Simulation summary

When the neutral point defect V_Ta (site 2 of 2) in Ta4WMo5 [P4/mmm] (40-atom cell, from the pure elements) is calculated with r²SCAN+SOC (remark: doubtful: it includes the strain energy of another functional's geometry), the formation energy is 5.1 eV.

We ran PBEsol+DMFT on RbCo2Se2(101) surface [I4/mmm] (11.0 Å film) and found that its computed electronic band gap is 0.0 eV.